Computed values

| formula | system | method | remark | binding energy (positive if bound) relative to 2 separate atoms of interstitial F 5.9 Å into the amorphous SiO2 (Fermi level at the VBM of orthorhombic Hf0.5Zr0.5O2) [eV] |
|---|---|---|---|---|
| V_O–2F complex near the o-Hf0.5Zr0.5O2(100)/a-SiO2 interface | at a depth of 1.9 Å in amorphous SiO2 from interface 1 | r²SCAN | one site in one model; the defect moves or rebonds away from this site; a nearby site is lower; a lower state of another sort isn't counted; not checked against measurements | 6.31 |